Calculated properties

| Crystal | Symmetry | System | Theory | Remark | E_vac − E_F [eV] |
|---|---|---|---|---|---|
| intermetallic CaNi₂Ga₂ | - | (100)-oriented film, ≈8-Å-thick layer | HISS | - | 3.9 |
| TaGeSb(100) surface | P4/nmm | thickness t = 11.1 Å | LDA | - | 4.6 |
| VO₂ (vanadium oxide) | - | (110)-oriented film, roughly 13 Å in thickness, outermost O sites occupied by Se | HSE06 | - | 5.7 |
| intermetallic YAu₄Sn(101) surface | P4/mmm | thickness t = 13.5 Å | HSEsol | - | 4.6 |
| ZrPtSi (zirconium platinum silicide) | P6₃mc | (101̄0) slab, thickness t = 3.6 Å | r2SCAN | - | 4.7 |
| intermetallic Y₃Pd₂Sn₃(101̄0) surface | P6̄2m | thickness t = 13.1 Å | PBEsol | - | 3.6 |
| intermetallic Zr₆GaBi₂(101̄0) surface | P6̄2m | thickness t = 19.9 Å | optPBE-vdW | - | 3.8 |
| intermetallic PtCu(001) surface | I4₁/amd | thickness t = 20.9 Å | r2SCAN+SOC | - | 5.3 |
| MnB₄ (manganese boride) | - | (010)-oriented film, roughly 11 Å in thickness, outermost B sites occupied by Ga | PBEsol | - | 4.3 |
| LiRuO₃ (lithium ruthenium oxide) | R3c | (112̄0) slab, thickness t = 5.0 Å | MS-PBEl | - | 5.3 |
| intermetallic Y₃NbRu₄(110) surface | P4/mmm | thickness t = 11.6 Å | r2SCAN | - | 3.7 |
| intermetallic Nb₃Ru | - | (010)-oriented film, film thickness ~9 Å, {110}-oriented with respect to the parent cubic axes, V in place of the outermost Nb | SG4 | - | 4.3 |
| intermetallic CrAl₁₂(001) surface | Im3̄ | thickness t = 7.5 Å | rMS-RPBEl | - | 3.9 |
| intermetallic Ca₅Pd₄Ag(101) surface | P4/mmm | thickness t = 3.4 Å | HSE06 | - | 3.1 |
| V5Cu | Cmmm | (010) surface, 12.0 Å film | PBEsol | - | 4.9 |
| intermetallic LaGa₃(001) surface | C2/m | thickness t = 20.8 Å | r2SCAN | - | 3.9 |
| FeCo2B | - | (010) film, about 10 Å thick, with Ni for the outermost Co | HSE06 | doubtful | 3.8 |
| YZn₂Ge₂ (yttrium zinc germanide) | Cmcm | (001) slab, thickness t = 6.0 Å | mBEEF | - | 4.3 |
| intermetallic TaPd₆Cu₅ | - | (010)-oriented film, thickness ≈ 12 Å, indexed as {110} in the underlying tetragonal cell, Au substituted for the outermost Cu | r2SCAN | - | 4.9 |
| HfNi₂B₂ (hafnium nickel boride) | I4/mmm | (100) slab, thickness t = 8.5 Å | PBEsol | - | 4.5 |
| intermetallic Ba₅Sr₂(112̄0) surface | R3̄m | thickness t = 3.4 Å | r2SCAN | - | 2.3 |
| NbNi₄P₂ (niobium nickel phosphide) | P4₂/mnm | (001) slab, thickness t = 8.8 Å | HSE06 | - | 4.7 |
| VTaO₄ (vanadium tantalum oxide) | P2₁/c | (010) slab, thickness t = 9.4 Å | LDA | - | 5.3 |
| intermetallic Mg₃PtPd | - | (001)-oriented film, thickness ≈ 9 Å, indexed as {110} in the underlying tetragonal cell, Zn substituted for the outermost Mg | PBEsol | - | 4.7 |